Simulation summary

Formula	Space group	Case	Method	Remark	Result
CePt2Zn3	P6/mmm	-	DFT (r2SCAN)	-	cell volume per atom 18 Å^3/atom
CrFe₆Ge₆	P6/mmm	-	DFT (r2SCAN)	-	theoretical band gap Eg 0.0 eV
Ru2MoCrN4	P-6m2	-	DFT (r2SCAN)	-	formation energy per atom 0.0 eV/atom
C4H8N2S2	C2/c	-	HSE06+D3	-	theoretical band gap Eg 4.9 eV
MgHg2Zn3Te6	Pmm2	at 3 GPa	PBEsol+D3	-	direction-averaged hole mass mh (harmonic mean) 0.195 m0
NbSnS₃Se	P3m1	-	vdW-DF	doubtful: it includes the strain energy of another functional's geometry	formation energy per atom -0.7 eV/atom
Ge₃Sn₄C₃	R3m	under 10 GPa pressure	DFT (PBEsol)	-	cell volume per atom 17 Å^3/atom
ZrFePt₄	F-43m	-	SevenNet-0 (machine-learned potential)	-	lowest q = 0 optical phonon frequency ν_opt (minus sign if imaginary) -107.1 1/cm
MnPt₂Al	Cmmm	+3% biaxial strain in (010), no Poisson relaxation	PBEsol+DMFT	not the ground state	maximum PM-phase persistent d-shell moment 3.863 μ_B; largest unscreened (instantaneous) d-shell local moment 3.967 μ_B
Ni₅In₂Pb	I4/mmm	-	DFT (PBEsol)	-	bulk elastic modulus 146 GPa
Co2Fe2Ni3	Cm	on the lattice of Co2Pd2Ni3	DFT (PBEsol)	-	N(E) within ~0.2 eV of EF 1.158 states/eV per atom; spin polarization near EF -70.62 %; largest on-site spin moment 2.785 μ_B
Sc₂GeTe	I-42d	-	r2SCAN+D3(BJ)	doubtful	CBM effective mass 1.47 m0
ordered GaTe₀.₅S₀.₅	P4/mmm	under 2 GPa pressure	DFT (LDA)	-	N(E) within ~0.2 eV of EF 0.345 states/eV per atom; mean Fermi velocity ⟨vF⟩ 8.982 10⁵ m/s
Li₃AgI₄	Pc	-	DFT (PBEsol)	-	CBM effective mass 0.31 m0
NbRuCoAl	Pmmm	-	BEEF-vdW	-	net magnetization 0.2 μ_B/atom
TlCuTiSe₃	P2₁/m	-	hybrid DFT (HSE06)	-	cell volume per atom 23 Å^3/atom